First-principles data

crystal  case  theory  remark  result
m-O2Zr  point defect Va_O, ground-state configuration in each charge state  HSE06 hybrid DFT  not checked against measurements  charge-state transition level (2+/+) referenced to the VBM 3.67 eV; linear pressure coefficient of ε(+2/+1) − E_VBM -12 meV/GPa; pressure derivative of the (+2/+1) level depth below the conduction-band minimum 8 meV/GPa
amorphous Si3N4 with 4.3 NH2 and 4.3 NH per nm²  N,N-dimethylaniline adsorbed, 1.16 nm² cell  ωB97M-V//r2SCAN+rVV10  not checked against measurements; one patch of a glass that a learned potential made; the reference surface relaxed to a lower form; the slab has a lower form  adsorption energy of the intact molecule, negative when bound -0.90 eV
rutile-type TiO2 with 2 substitutional La on the Ti sublattice and 1 vacancy on the O sublattice per 8-formula-unit cell  lowest-energy configuration found, (110) film under -2% biaxial strain, space group P1, ideal rutile axes with a ≤ b, single domain, constant strain, 0 K  DFT-LDA  the same calculation in r2SCAN+rVV10 missed its lab check; the rutile cell is probably only metastable; the rutile cell is partly reconstructed; for one orientation of the dopants; r2SCAN+rVV10 missed a lab check of how strain shifts anatase's soft mode; undoped rutile TiO2 comes out much too soft  P_ind normal to the film (E = 1 MV/cm, softer sense) 1.10 μC/cm2; dielectric energy storage density under 1 MV/cm perpendicular to the film for the softer field sign 0.55 J/cm³
OH-terminated amorphous SiO2 (4.1 OH nm⁻²)  reaction C4H12NSi* + H2O → C4H13NOSi + H* at a full inhibitor layer of bis(dimethylamino)dimethylsilane (bound by SiMe2(NMe2)2 + H* → SiC4H12N* + C2H7N; 2.1 per nm²), 10 Pa gas pressure, 1.45 nm² cell  transition-state theory on rev-vdW-DF2//r2SCAN+rVV10  r2SCAN+rVV10 missed its lab check on layers' densities and losses; one patch of a glass that a learned potential made; the slab has a lower form  Arrhenius E_a of the reaction from the adsorbed state at 250 °C 1.51 eV; log10 of the forward rate constant from the adsorbed state (s⁻¹) at 250 °C -2.2; log10(k_rev/s⁻¹) at 250 °C 1.0; log10 of the reaction probability per impingement at T = 250 °C -13.9
gas-phase formation of the bare Hf⁺ ion via e⁻ + Hf(SH) → Hf⁺ + SH + 2e⁻  -  CCSD(T)//ωB97X-D3(BJ)  not checked against measurements; an atom's spin-orbit lowering may be too small; the neutral has a lower form  thermodynamic threshold energy at 0 K 10.24 eV
InGaZnO4 (amorphous)  O atom (bonded to 1 In, 1 Ga and 1 Zn; 2.93 Å from the defect) at interstitial H (charge -1; as H on metal; nearest metals In at 1.8 Å, Zn at 2.0 Å, Ga at 2.9 Å, Ga at 3.0 Å and Ga at 3.2 Å)  HSE06 on r2SCAN geometries  such values missed their lab check; a learned potential made the glass; usually not the lowest form at this charge; includes a lasting rearrangement of the glass  ¹⁷O quadrupole coupling constant (C_Q) 5.41 MHz
the reaction IrH(PF3)2* → Ir(PF3)2* + H* on Al/Ir-terminated IrAl(110)  -  harmonic transition-state theory on r2SCAN+rVV10//rev-vdW-DF2  the same calculation in rev-vdW-DF2 missed its lab check on barriers  lg(k_fwd/s⁻¹) at 200 °C 12.8; lg(k_fwd/s⁻¹) at 300 °C 12.9; lg(k_fwd/s⁻¹) at 400 °C 12.9; log10 of the reverse rate constant in s⁻¹ at 300 °C, per site at unit coverages 9.1
clean Ru(0001)  band of the up-and-down vibration of H bonded to three Ru (one mode per cell) at the reacting site after the step H2O → OH* + H* (H2O dissociates at a bond to H), 1.0 nm² surface cell  r2SCAN+rVV10  not checked against measurements; the product may have lower forms  absolute IR intensity A per cell (E-field perpendicular to the surface) 0.1 km/mol
the reaction SiH3CH2CHCH2* → SiH2CH2CHCH2* + H* on Si-terminated PtSi(011) (axes b < a < c)  -  harmonic transition-state theory on optB88-vdW//rev-vdW-DF2  the same calculation in rev-vdW-DF2 missed its lab check on barriers; the saddle has no imaginary mode on a rigid slab; the barrier may be too low, as DFT didn't follow the whole path  lg(k_fwd/s⁻¹) at 200 °C 6.9; lg(k_fwd/s⁻¹) at 300 °C 7.7; lg(k_fwd/s⁻¹) at 400 °C 8.2; log10 of the reverse rate constant in s⁻¹ at 300 °C, per site at unit coverages 1.2; log10 of the fraction of gas-phase collisions with the surface that lead to reaction at 300 °C 0.0
bare CoSi2(111), ending in a Si-Co-Si trilayer  C atom (in C2H5Al; bonded to 2 H, C and Al) of reacted AlEt3 (split into C2H5Al (on Co and Si) and 2 × C2H5 (on Si)), coverage 0.91 per nm²  PBEsol ΔSCF on r2SCAN+rVV10 geometries  not checked against measurements; other products may be lower  core-level C 1s binding-energy shift (relative to C bonded to 2 H, C and Al in gaseous AlEt3, after adding the adsorbate-free surface's work function) -0.92 eV
wurtzite-phase AlN(0001) capacitor with SrO-terminated SrMoO3(001) top and bottom electrodes shorted together  8 cation planes thick, cubic perovskite SrMoO3 strained to fit the film, single domain, at the interface that the polarization points away from  r2SCAN+rVV10  not checked against measurements; an electrode reconstructed; an interface reacted  N_contacts/A for N(film)–Sr(electrode) 22.7 per nm²; length of the shortest contact between nitrogen in the film and strontium in the electrode 2.55 Å; mean separation of film N and electrode Sr atoms in contact across the interface 2.81 Å; N_contacts/A for Al(film)–Sr(electrode) 16.0 per nm²; length of the shortest contact between aluminum in the film and strontium in the electrode 2.91 Å; mean separation of film Al and electrode Sr atoms in contact across the interface 3.22 Å
dissociation of CNH* into NH* and C* on Ni-terminated δ-Ni2Si(100) (lattice parameters b < a < c)  -  harmonic transition-state theory on RPBE//rev-vdW-DF2  -  lg(k_fwd/s⁻¹) at 200 °C -8.2; lg(k_fwd/s⁻¹) at 300 °C -4.5; lg(k_fwd/s⁻¹) at 400 °C -1.9; log10 of the reverse rate constant in s⁻¹ at 300 °C, per site at unit coverages 4.1
hydroxylated monoclinic HfO2(-111), with 2.3 terminal OH and 2.3 bridging OH per nm²  reaction O-MoO2Cl* + H2O → O-MoO2(OH)* + HCl (co-reactant's ligand exchange; following O-H* + MoO2Cl2 → O-MoO2Cl* + HCl; the grafted Mo is bonded to two O of the surface), 1.31 nm² cell  r2SCAN+rVV10  -  r(Mo-O), bond formed, in the product geometry 1.87 Å
monolayer HfSe2 on a polar monolayer of α-In2Se3-type Ga2Se3  1×1 on 1×1 cells, the polar layer strained to fit, the polar layer's dipole towards HfSe2, which lies on its fourfold side  optB86b-vdW  not checked against measurements; rough, as the gap is nearly or fully closed  E_VBM(HfSe2) − E_VBM(polar layer) -0.481 eV; valence band maximum of HfSe2 relative to the vacuum level below the polar layer -6.462 eV; conduction band edge difference (HfSe2 minus polar layer) -1.040 eV; conduction band edge E_c of HfSe2 with respect to the vacuum level beneath the polar layer -5.984 eV
gas-phase reaction cyclo[CH2CH2CH2CH2CH2] → cyclo[CH2CH2CH2CHCH] + H2  -  optB88-vdW//PBE0-D3(BJ)  not checked against measurements  molar enthalpy of reaction at 298 K 98.3 kJ mol⁻¹
amorphous hydrogenated silicon carbide (a-SiC:H) containing 42 at.% hydrogen (Si40C44H60 model)  reaction Si-CH3 + H2O → Si-OH + CH4 of one molecule with one Si-CH3 bond, at one 1.89 Å bond picked for a low product, with the attacked Si bonded to 3 C and 1 Si, and the leaving C to 3 H and 1 Si at angles of 107°, 107° and 119° to the bond  rev-vdW-DF2 on r2SCAN+rVV10 geometries  not checked against measurements; the glass is a bond-switching model  E(pre-reaction complex) − E(empty glass) − E(free molecule) 0.56 eV